Ge3SnSiC3 (Cm) by HSE06 (remark: doubtful: it includes the strain energy of another functional's geometry) → energy relative to the composition-weighted average of Ge<sub>3</sub>Si<sub>2</sub>C<sub>3</sub> and Ge<sub>3</sub>Sn<sub>2</sub>C<sub>3</sub> in their Fmm2 forms -7.451 meV atom⁻¹
hexagonal Hf<sub>3</sub>Ti<sub>2</sub>In<sub>3</sub> (P6<sub>3</sub>/mcm, No. 193) by PBEsol → formation enthalpy -0.19 eV atom⁻¹
L12 Ni<sub>3</sub>Sn, zinc-on-tin substitution (ZnSn), 1 in 8 by PBEsol → ΔE<sub>sub</sub> 0.66 eV
orthorhombic Zr<sub>2</sub>SeS (Imma, No. 74) by PBEsol → N(E) within ~0.4 eV of E<sub>F</sub> 0.615 states/eV per atom
tetragonal Pt<sub>2</sub>PdAl (P4/mbm, No. 127), neutral palladium vacancy (VPd), 32-atom cell by HSE03 → N(E) within ~0.4 eV of E<sub>F</sub> 0.451 states/eV per atom
(010)-oriented monoclinic Ga<sub>4</sub>AlAsSb<sub>4</sub> surface (Cm, No. 8), 6.4 Å film by r2SCAN → ionization potential (IP) 4.96 eV
Hf2PdCu (P4/mmm), (110) surface, 4.6 Å film by r²SCAN+SOC → calculated band gap E<sub>g</sub> 0.00 eV
trigonal OsCd<sub>2</sub>C<sub>6</sub>N<sub>6</sub> (P-31m, No. 162), sulfur-on-nitrogen substitution (SN), 1 in 18 by r2SCAN → ΔE<sub>sub</sub> 2.37 eV
geikielite (magnesium titanate) (R-3, No. 148), barium-on-magnesium substitution (BaMg), 1 in 14 by r2SCAN → ΔE<sub>sub</sub> 2.10 eV
Fe2CoPt2Ni (P4mm), (110) surface, 5.6 Å film by PET-OMat-S (machine-learned potential) → specific surface energy 2.19 J m-2
rhombohedral Hf<sub>3</sub>Pd<sub>4</sub> (R-3, No. 148), niobium-on-hafnium substitution (NbHf), 1 in 12 by PBEsol → lattice parameter a 12.35 Å, cell length c 5.495 Å, mean distance between the dopant and its 10 nearest neighbours 2.817 Å, per-atom volume change ΔV/V<sub>0</sub> -0.542 %
chalcopyrite copper gallium telluride, lead-on-copper substitution (PbCu), under +2% of biaxial strain in the (001) plane, 1 in 8 by SevenNet-l3i5 (machine-learned potential) → ΔE<sub>sub</sub> 0.49 eV
orthorhombic sodium thioarsenate (Pmn2<sub>1</sub>, No. 31) by PET-MAD-S 1.6 (machine-learned potential) → average volume per atom 27.0 Å^3/atom
tetragonal CrSnO<sub>4</sub> (I-4m2, No. 119) by r²SCAN+rVV10 (remark: doubtful: it includes the strain energy of another functional's geometry) → formation enthalpy -1.93 eV atom⁻¹
(100)-oriented tetragonal ZrPd<sub>7</sub>As<sub>2</sub> surface (I4/mmm, No. 139), 8.1 Å film by r2SCAN → specific surface energy 1.33 J m-2
BiSb<sub>2</sub>GaSe<sub>6</sub>, neutral antimony vacancy (VSb) (5-fold site) in a sheet, 20-atom cell by r2SCAN → calculated HOMO-LUMO gap 0.586 eV